According to GAM, Pd4TiHf2P4 (#6) (-1.5% uniaxial strain along [001]) has an energy relative to the unstrained cell of 2.987 meV/atom and a uniaxial stress, positive in tension of -3.861 GPa.
According to PET-MAD-S 1.6 (machine-learned potential), WGeO4 (Pnna) (+2% biaxial strain in the (001) plane) has an energy relative to the unstrained cell of 5.426 meV/atom and a mean in-plane stress, positive in tension of 3.268 GPa.
According to GGA-PBEsol, Hg2CdMgSe4 (#121) (+3% biaxial strain in the (110) plane) has an energy relative to the unstrained cell of 11.40 meV/atom and a mean in-plane stress, positive in tension of 2.202 GPa.
According to PET-OMat-S (machine-learned potential), kyanite (Al2SiO5) (+3% uniaxial strain along [010]) has an energy relative to the unstrained cell of 7.595 meV/atom and a uniaxial stress, positive in tension of 8.370 GPa.
At the HSE06 hybrid DFT level, Nb3B4 (#71) (+2% biaxial strain in the (100) plane) shows an energy relative to the unstrained cell of 16.14 meV/atom and a mean in-plane stress, positive in tension of 11.90 GPa.
According to MACE-MPA-0 (machine-learned potential), Zr2N2Te (P-3m1) (+1.5% uniaxial strain along [11-20]) has an energy relative to the unstrained cell of 1.868 meV/atom and a uniaxial stress, positive in tension of 2.359 GPa.
At the GGA-PBEsol level, Pd7PbP2 (I4/mmm) (-2.4% biaxial strain in the (001) plane) shows an energy relative to the unstrained cell of 16.23 meV/atom and a mean in-plane stress, positive in tension of -6.502 GPa.
At the r2SCAN meta-GGA level, Ni3CoSi8 (#65) (+2.25% biaxial strain in the (010) plane, other dimensions held) (remark: doubtful) shows an energy relative to the unstrained cell of 14.08 meV/atom.
According to SevenNet-l3i5+D3(BJ) (machine-learned potential), MgZn2O3 (P3m1) (+2.4% uniaxial strain along [11-20], other dimensions held) has an energy relative to the unstrained cell of 4.073 meV/atom and a uniaxial stress, positive in tension of 4.454 GPa.
According to SevenNet-0 (machine-learned potential), BaCoO2 (Cmme) (+0.75% biaxial strain in the (010) plane) has an energy relative to the unstrained cell of 0.933 meV/atom and a mean in-plane stress, positive in tension of 1.258 GPa.
According to PET-MAD-S 1.6 (machine-learned potential), W3VMn8 (P3m1) (+2.4% biaxial strain in the (0001) plane) has an energy relative to the unstrained cell of 14.42 meV/atom and a mean in-plane stress, positive in tension of 7.796 GPa.
At the HSE06 hybrid DFT level, IrSi (P21/c) (-2.4% biaxial strain in the (001) plane) shows an energy relative to the unstrained cell of 20.91 meV/atom and a mean in-plane stress, positive in tension of -10.38 GPa.
At the MACE-MPA-0 (machine-learned potential) level, CoCaS2O8 (#12) (+1% uniaxial strain along [100], other dimensions held) shows an energy relative to the unstrained cell of 0.382 meV/atom and a uniaxial stress, positive in tension of 0.939 GPa.
At the GGA-PBEsol level, NiCoVSi3 (#160) (+1.5% uniaxial strain along [1-100]) shows an energy relative to the unstrained cell of 2.421 meV/atom and a uniaxial stress, positive in tension of 3.992 GPa.
At the MACE-MPA-0 (machine-learned potential) level, Y4Si5Ge (#12) (-0.5% uniaxial strain along [001]) shows an energy relative to the unstrained cell of 0.182 meV/atom and a uniaxial stress, positive in tension of -0.571 GPa.
At the GFN1-xTB (tight binding) level, SnPb4Se2Te3 (#166) (+0.75% biaxial strain in the (0001) plane) shows an energy relative to the unstrained cell of 0.761 meV/atom and a mean in-plane stress, positive in tension of 0.570 GPa.